Simulation summary

Calculations on Lu₂MgSnO₆ (P2₁/c) with DFT-r2SCAN yield a modulus of elasticity in shear of 81 GPa and a Young's modulus (Y) of 208 GPa. Calculations on VSe₂ (Pa3̄) with r2SCAN+D4 yield a modulus of elasticity in shear of 55 GPa and a Young's modulus (Y) of 133 GPa.